When a Ge dangling bond (backed by two Si and one Ge) near the interface of SiO2 on relaxed Si0.5Ge0.5(001) (0.5 Å into the Si0.5Ge0.5 from interface 2, total charge +1, reaction: Ge-H + H in a bond of the channel → bare Ge + H2) is calculated with DFT-r2SCAN (remark: one path at one site in one model; the same calculation in HSE06 missed its lab check), the relative TS energy (reference: neutral dangling bond alone + H2 gas + hole at E_v of Si0.5Ge0.5) is 1.33 eV and the E_FS relative to isolated DB⁰ + H2(g) + h⁺ at the Si0.5Ge0.5 VBM is 0.46 eV.